First-principles data

Within (RPA+rSE)@PBEsol//r2SCAN+rVV10, the reaction HBr(g) → HBr(surface, split or whole) on initially bare tetragonal SrTiO3(001), SrO-ended, after adsorbing 7.4 HBr per nm² (1.21 nm² cell) (remark: not checked against measurements; a rebuilt layer, which a real surface needn't reach; rSE may overbind here) is found to have an avg. reaction energy, zero to current coverage of -1.82 eV.
Within r2SCAN+rVV10, the reaction 1/2 Cl2(g) → Cl(surface) on initially unpassivated tantalum (110) surface with chlorine adsorbed to an areal density of 13.0 atoms/nm² (0.92 nm² cell) (remark: this method missed its lab check) is found to have an avg. reaction energy, zero to current coverage of -2.93 eV and a coverage-averaged reaction energy, 9.8 nm⁻² → this coverage of -1.52 eV.
Within r2SCAN+rVV10, the reaction O(surface) + 2 HF(g) → 2 F(surface) + H2O(g) on initially bare WO3(001) (monoclinic phase), 1.8 O/nm² exchanged, 2 F in for every O out (1.08 nm² cell) (remark: not checked against measurements) is found to have an avg. reaction energy, zero to current coverage of -0.95 eV and a coverage-averaged reaction energy, 0.9 nm⁻² → this coverage of -0.95 eV.
Within RPBE//r2SCAN+rVV10, the reaction 1/2 O2(g) → O(surface) on initially bare NiSi(010) surface (Pnma, shortest axis b) at an adsorbed O coverage of 21.3 nm⁻² (1.13 nm² cell) (remark: not checked against measurements; a rebuilt layer, which a real surface needn't reach; the starting surface has a lower form) is found to have an avg. reaction energy, zero to current coverage of -3.40 eV and a coverage-averaged reaction energy, 14.2 nm⁻² → this coverage of -3.26 eV.
The reaction H(surface) + 1/2 Cl2(g) → Cl(surface) + 1/2 H2(g) on Ge(111), with one H on each top Ge atom, after replacing 7.2 H per nm² by Cl (1.25 nm² cell) was studied in HSE06//r2SCAN+rVV10 (remark: r2SCAN+rVV10 missed its lab check on metals), where its avg. reaction energy, zero to current coverage equals -1.38 eV.
Within RPBE//r2SCAN+rVV10, the reaction 1/2 F2(g) → F(surface) on F-covered cubic TaN(100) at a coverage of 2.6 F atoms/nm², starting from the clean surface (0.77 nm² cell) (remark: not checked against measurements; the starting surface has a lower form) is found to have an avg. reaction energy, zero to current coverage of -4.32 eV and a coverage-averaged reaction energy, 1.3 nm⁻² → this coverage of -4.29 eV.
The reaction O(surface) + 2 HF(g) → 2 F(surface) + H2O(g) on α-quartz SiO2(0001) with 9.7 F per nm², after replacing 1.4 O per nm² by 2 F each (1.44 nm² cell) was studied in r2SCAN+rVV10 (remark: not checked against measurements), where its avg. reaction energy, zero to current coverage equals -0.81 eV and its coverage-averaged reaction energy, 0.7 nm⁻² → this coverage equals -0.84 eV.
The reaction O(surface) + 2 HF(g) → 2 F(surface) + H2O(g) on initially bare rutile GeO2(110), after replacing 8.4 O per nm² by 2 F each (1.07 nm² cell) was studied in r2SCAN+rVV10 (remark: not checked against measurements; sensitive to the slab's thickness), where its avg. reaction energy, zero to current coverage equals -1.06 eV and its coverage-averaged reaction energy, 5.6 nm⁻² → this coverage equals -0.59 eV.
Within rev-vdW-DF2//r2SCAN+rVV10, the reaction HBr(g) → Br(surface) + 1/2 H2(g) on initially unpassivated molybdenum (211) surface with bromine adsorbed to an areal density of 8.3 atoms/nm² (0.97 nm² cell) (remark: r2SCAN+rVV10 missed its lab check; r2SCAN+rVV10's magnetism here may be an artefact) is found to have an avg. reaction energy, zero to current coverage of -2.21 eV.
Within rev-vdW-DF2//r2SCAN+rVV10, the reaction H(g) → H(surface) on bare NbN(100) following hydrogen adsorption, 5.2 × 10¹⁴ cm⁻² H added (0.78 nm² cell) (remark: not checked against measurements; a rebuilt layer, which a real surface needn't reach) is found to have an avg. reaction energy, zero to current coverage of -2.43 eV.
Within rev-vdW-DF2//r2SCAN+rVV10, the reaction Br(g) → Br(surface) on initially unpassivated aluminum (100) surface with bromine adsorbed to an areal density of 6.3 atoms/nm² (1.27 nm² cell) (remark: r2SCAN+rVV10 missed its lab check; a rebuilt layer, which a real surface needn't reach) is found to have an avg. reaction energy, zero to current coverage of -3.14 eV.
The reaction H2O(g) → O(surface) + H2(g) on initially unpassivated rhodium (111) surface with oxygen adsorbed to an areal density of 8.0 atoms/nm² (0.75 nm² cell) was studied in rev-vdW-DF2//r2SCAN+rVV10 (remark: r2SCAN+rVV10 missed its lab check; r2SCAN+rVV10's magnetism here may be an artefact), where its avg. reaction energy, zero to current coverage equals 0.53 eV.
Within r2SCAN+rVV10, the reaction O(g) → O(surface) on bare GaAs(110) following oxygen adsorption, 8.9 × 10¹⁴ cm⁻² O added (1.35 nm² cell) (remark: this method missed its lab check on metals; a rebuilt layer, which a real surface needn't reach) is found to have an avg. reaction energy, zero to current coverage of -5.42 eV.
The reaction 1/2 S2(g) → S(surface) on initially unpassivated copper (100) surface with sulfur adsorbed to an areal density of 3.9 atoms/nm² (1.01 nm² cell) was studied in r2SCAN+rVV10 (remark: this method missed its lab check), where its avg. reaction energy, zero to current coverage equals -2.90 eV and its coverage-averaged reaction energy, 1.0 nm⁻² → this coverage equals -2.91 eV.
The reaction Br(g) → Br(surface) on bare InP(110) following bromine adsorption, 2.7 × 10¹⁴ cm⁻² Br added (1.47 nm² cell) was studied in HSE06//r2SCAN+rVV10 (remark: r2SCAN+rVV10 missed its lab check on metals; a rebuilt layer, which a real surface needn't reach), where its avg. reaction energy, zero to current coverage equals -2.70 eV.
The reaction S(g) → S(surface) on S/CoSi2(111) (Si-Co-Si trilayer termination) at 16.4 S nm⁻², from the clean surface (1.10 nm² cell) was studied in rev-vdW-DF2//r2SCAN+rVV10 (remark: not checked against measurements; a rebuilt layer, which a real surface needn't reach), where its avg. reaction energy, zero to current coverage equals -4.06 eV.
Within RPBE//r2SCAN+rVV10, the reaction OH(surface) + 1/2 F2(g) → F(surface) + 1/2 O2(g) + 1/2 H2(g) on F-for-OH exchanged Si(111) (2.6 per nm²) starting from one OH on every top Si (1.15 nm² cell) (remark: r2SCAN+rVV10 missed its lab check on metals) is found to have an avg. reaction energy, zero to current coverage of -0.72 eV.
Within r2SCAN+rVV10, the reaction O(surface) + Br2(g) → 2 Br(surface) + 1/2 O2(g) on surface obtained from clean α-Al2O3(1-102) by exchanging 0.8 O/nm² for 2 Br apiece (1.22 nm² cell) (remark: not checked against measurements) is found to have an avg. reaction energy, zero to current coverage of 0.30 eV.
Within r2SCAN+rVV10, the reaction F(g) → F(surface) on initially bare Au(111), after adsorbing 4.6 F per nm² (0.87 nm² cell) (remark: this method missed its lab check) is found to have an avg. reaction energy, zero to current coverage of -2.82 eV.
Within RPBE//r2SCAN+rVV10, the reaction 1/2 N2(g) → N(surface) on initially unpassivated ruthenium (10-10) surface with nitrogen adsorbed to an areal density of 17.4 atoms/nm² (0.92 nm² cell) (remark: r2SCAN+rVV10 missed its lab check; a rebuilt layer, which a real surface needn't reach; r2SCAN+rVV10's magnetism here may be an artefact) is found to have an avg. reaction energy, zero to current coverage of 0.30 eV and a coverage-averaged reaction energy, 13.1 nm⁻² → this coverage of 0.77 eV.
Within r2SCAN+rVV10, the reaction H(surface) + HCl(g) → Cl(surface) + H2(g) on Cl-substituted H/4H-SiC(0001) (one H atop each outermost Si, 3.1 H per nm² replaced) (0.98 nm² cell) (remark: this method missed its lab check on metals; on the hexagonally stacked one of this polytype's two terraces) is found to have an avg. reaction energy, zero to current coverage of -0.98 eV and a coverage-averaged reaction energy, 1.0 nm⁻² → this coverage of -0.98 eV.
Within rev-vdW-DF2//r2SCAN+rVV10, the reaction HCl(g) → Cl(surface) + 1/2 H2(g) on initially unpassivated palladium (100) surface with chlorine adsorbed to an areal density of 13.2 atoms/nm² (1.21 nm² cell) (remark: r2SCAN+rVV10 missed its lab check; a rebuilt layer, which a real surface needn't reach; its electronic state is in doubt; r2SCAN+rVV10's magnetism here may be an artefact) is found to have an avg. reaction energy, zero to current coverage of -0.39 eV.
Within r2SCAN+rVV10, the reaction O(surface) + F2(g) → 2 F(surface) + 1/2 O2(g) on initially bare hexagonal La2O3(0001), after replacing 5.8 O per nm² by 2 F each (1.20 nm² cell) (remark: not checked against measurements; a rebuilt layer, which a real surface needn't reach; the slab may be too thin) is found to have an avg. reaction energy, zero to current coverage of -6.54 eV.
Within HSE06//r2SCAN+rVV10, the reaction O(surface) + Cl2(g) → 2 Cl(surface) + 1/2 O2(g) on initially bare Cu2O(111), after replacing 4.8 O per nm² by 2 Cl each (1.24 nm² cell) (remark: not checked against measurements; a rebuilt layer, which a real surface needn't reach) is found to have an avg. reaction energy, zero to current coverage of -1.67 eV.